Computed values

According to r2SCAN, an O atom (bonded to 1 In and 3 Zn; 3.18 Å from the defect) at an O vacancy (charge +2; the missing O was bonded to 2 In and 1 Zn; nearest metals In at 2.1 Å, Zn at 2.2 Å, In at 2.3 Å, Zn at 2.6 Å and Zn at 3.2 Å) in amorphous In-Zn oxide (In:Zn = 1:2) (remark: such values missed their lab check; a learned potential made the glass) has an electric quadrupole coupling constant C_Q of the O-17 nucleus of 2.19 MHz and an electric field gradient asymmetry parameter of 0.30.